DFT results

compound, space group, system, method, remark, result
AgCuAl4, P3m1, "(11-20) surface, 8.5 Å film", HISS, doubtful, electronic DOS in a window of about ±0.2 eV centered on the Fermi energy 0.235 states/eV per atom
Ni-Ag-In compound Ni2AgIn2, -, "film with its surfaces parallel to the (0001) planes, ≈10-Å-thick layer with the outermost In substituted by Pd, indices in the ordered crystal's lattice basis", r2SCAN meta-GGA, -, electronic DOS in a window of about ±0.2 eV centered on the Fermi energy 0.548 states/eV per atom
strontium gold germanide (SrAu6Ge), "R-3m, no. 166", "(11-20) face, film 17.1 angstroms in thickness", HSE06 hybrid DFT, -, electronic DOS in a window of about ±0.2 eV centered on the Fermi energy 0.241 states/eV per atom
La3GeS2, Immm, "(001) surface, 18.8 Å film", r2SCAN meta-GGA, -, electronic DOS in a window of about ±0.2 eV centered on the Fermi energy 0.352 states/eV per atom
ScAgZn2, Fm-3m, -, r2SCAN meta-GGA, -, electronic DOS in a window of about ±0.2 eV centered on the Fermi energy 0.354 states/eV per atom; ⟨v_F⟩ 6.249 10⁵ m/s
Mg-Ag-Bi compound MgAgBi, -, "film with its surfaces parallel to the (110) planes, ≈12 Å thick, Ag → Cu substitution at the outermost Ag sites", HSE06 hybrid DFT, -, electronic DOS in a window of about ±0.2 eV centered on the Fermi energy 0.080 states/eV per atom
barium vanadium trisulfide, -, "film with its surfaces parallel to the (110) planes, ≈11 Å thick, S → Te substitution at the outermost S sites", r2SCAN meta-GGA, -, electronic DOS in a window of about ±0.2 eV centered on the Fermi energy 0.516 states/eV per atom; near-E_F spin polarization 76.99 %; largest atomic spin magnetic moment 1.026 μB
In3Se4, C2/m, "(110) surface, 3.8 Å film", r2SCAN meta-GGA, "doubtful: a missing or small moment may come from starting with too little spin, or none", electronic DOS in a window of about ±0.2 eV centered on the Fermi energy 0.797 states/eV per atom
strontium platinum tin arsenide (SrPt2SnAs), "P21/m, no. 11", "(010) face, film 8.9 angstroms in thickness", GGA-PBEsol, -, electronic DOS in a window of about ±0.2 eV centered on the Fermi energy 0.511 states/eV per atom
Lu-Cd compound LuCd, -, "film with its surfaces parallel to the (110) planes, ≈13 Å thick, Cd → In substitution at the outermost Cd sites", GGA-PBEsol, -, electronic DOS in a window of about ±0.2 eV centered on the Fermi energy 0.932 states/eV per atom
RaMnSbF (100), "P4/nmm, no. 129", film 9.0 angstroms in thickness, SOGGA, not the ground state, electronic DOS in a window of about ±0.2 eV centered on the Fermi energy 0.509 states/eV per atom; near-E_F spin polarization -15.66 %; largest atomic spin magnetic moment 3.308 μB
Ba-Ir-Pt compound Ba6IrPt, "R-3, no. 148", -, vdW-DF-cx, -, electronic DOS in a window of about ±0.2 eV centered on the Fermi energy 0.950 states/eV per atom
V-Co-Ga compound VCo3Ga2, "P4/mmm, no. 123", -, HSE03, -, electronic DOS in a window of about ±0.2 eV centered on the Fermi energy 0.442 states/eV per atom
Pt-Cu-In compound Pt2CuIn4, "R-3m, no. 166", "(10-11) face, film 11.0 angstroms in thickness", BEEF-vdW, -, electronic DOS in a window of about ±0.2 eV centered on the Fermi energy 0.414 states/eV per atom
strontium iridium silicide (SrIrSi), "P4/nmm, no. 129", "(100) face, film 6.1 angstroms in thickness", r2SCAN meta-GGA, -, electronic DOS in a window of about ±0.2 eV centered on the Fermi energy 0.431 states/eV per atom
Ti-Ni-Cu compound TiNiCu2, -, "film with its surfaces parallel to the (001) planes, ~10 Å thick ({001} of the parent tetragonal lattice), outermost Cu replaced by Co", GGA-PBEsol, -, electronic DOS in a window of about ±0.2 eV centered on the Fermi energy 0.681 states/eV per atom
Ru-Rh-Al compound RuRh4Al5, "P4/mmm, no. 123", "(110) face, film 4.2 angstroms in thickness", HSE06 hybrid DFT, -, electronic DOS in a window of about ±0.2 eV centered on the Fermi energy 0.409 states/eV per atom
Ta-Pd-Au compound Ta2Pd4Au3, "C2/m, no. 12", "(100) face, film 8.4 angstroms in thickness", r2SCAN meta-GGA, -, electronic DOS in a window of about ±0.2 eV centered on the Fermi energy 0.471 states/eV per atom
Mn-Pd compound MnPd10, "C2/m, no. 12", "(001) face, film 17.7 angstroms in thickness", GAM, -, electronic DOS in a window of about ±0.2 eV centered on the Fermi energy 1.591 states/eV per atom; near-E_F spin polarization -16.47 %; largest atomic spin magnetic moment 4.082 μB
Y4ScS4, I4/m, "(110) surface, 11.9 Å film", HSE06 hybrid DFT, -, electronic DOS in a window of about ±0.2 eV centered on the Fermi energy 0.515 states/eV per atom
La-V-Sn compound LaV6Sn6, "P6/mmm, no. 191", "(10-11) face, film 12.7 angstroms in thickness", HSE06 hybrid DFT, -, electronic DOS in a window of about ±0.2 eV centered on the Fermi energy 0.386 states/eV per atom
tungsten titanium molybdenum carbide (WTi3Mo2C6), "C2/m, no. 12", "(110) face, film 8.6 angstroms in thickness", optB88-vdW, -, electronic DOS in a window of about ±0.2 eV centered on the Fermi energy 0.434 states/eV per atom
lanthanum copper oxide (La2Cu2O5), "Pbam, no. 55", "(100) face, film 10.8 angstroms in thickness", r2SCAN meta-GGA, -, electronic DOS in a window of about ±0.2 eV centered on the Fermi energy 0.358 states/eV per atom
Ti2C, -, "(100) film, about 10 Å thick", rev-vdW-DF2, -, electronic DOS in a window of about ±0.2 eV centered on the Fermi energy 0.915 states/eV per atom
Ca2Ag3In2, C2/m, "(100) surface, 5.1 Å film", GGA-PBEsol, doubtful, electronic DOS in a window of about ±0.2 eV centered on the Fermi energy 0.502 states/eV per atom
Mn-Au-Ag compound MnAu4Ag, "P4/mmm, no. 123", -, r2SCAN meta-GGA, not the ground state, electronic DOS in a window of about ±0.2 eV centered on the Fermi energy 0.306 states/eV per atom; near-E_F spin polarization -13.77 %; largest atomic spin magnetic moment 4.341 μB
palladium telluride (Pd3Te2), "Ibam, no. 72", -, HSE12, -, electronic DOS in a window of about ±0.2 eV centered on the Fermi energy 0.434 states/eV per atom
manganese copper germanide (Mn3Cu4Ge2), -, "film with its surfaces parallel to the (10-10) planes, ≈12-Å-thick layer with the outermost Cu substituted by Au, indices in the ordered crystal's lattice basis", HSE06 hybrid DFT, -, electronic DOS in a window of about ±0.2 eV centered on the Fermi energy 0.285 states/eV per atom; near-E_F spin polarization -12.49 %; largest atomic spin magnetic moment 4.111 μB
SrRuIrSi2, I-4m2, "(100) surface, 12.5 Å film", r²SCAN+SOC, -, electronic DOS in a window of about ±0.2 eV centered on the Fermi energy 0.464 states/eV per atom
barium hafnium arsenide (BaHfAs2), "R-3m, no. 166", -, r2SCAN meta-GGA, -, electronic DOS in a window of about ±0.2 eV centered on the Fermi energy 0.127 states/eV per atom
SrCuGe, I41md, "(110) surface, 6.1 Å film", vdW-DF3-opt1, -, electronic DOS in a window of about ±0.2 eV centered on the Fermi energy 0.785 states/eV per atom
ruthenium iridium silicide (RuIr2Si2), "P-3m1, no. 164", -, OFR2, -, electronic DOS in a window of about ±0.2 eV centered on the Fermi energy 0.541 states/eV per atom